DFT results

| Compound | System | Method | Remark | Result |
|---|---|---|---|---|
| ring-opening step cyclo[C(CHC)CCCHCHCH]* -> CCHCHCHC(C)CHC* on the Ru(0001) surface | - | optB88-vdW//rev-vdW-DF2 | not checked against measurements | reaction energy (each species adsorbed separately) -0.20 eV |
| otherwise H-covered Si0.75Ge0.25(001)-2×1, strained to the lattice of Si (−1.0%) | reaction Ge2H6(g) → GeH3* + GeH3* (dissociative adsorption) at the two atoms of one dimer (bare Ge and bare Ge), 2.36 nm² cell | r2SCAN+rVV10 | not checked against measurements; one random arrangement of the alloy; other bonds change too; the product isn't quite the equation's | reaction energy (from the separated reactants to the product) -0.67 eV |
| CHCHC(O)CHCC + O → CCHC(O)CHCC + OH reaction with all species adsorbed on Rh(211) | - | RPBE//rev-vdW-DF2 | not checked against measurements | reaction energy (each species adsorbed separately) -0.56 eV |
| bond scission of adsorbed HCN that gives CH* and N* on copper (111) | - | r2SCAN+rVV10//rev-vdW-DF2 | not checked against measurements | reaction energy (each species adsorbed separately) 1.46 eV |